Simulation summary

Mn2CoGe (F-43m) by HSE06 -> calculated VBM–CBM gap 0.00 eV
sinoite (disilicon dinitride oxide) by evGW@r2SCAN -> calculated VBM–CBM gap 7.75 eV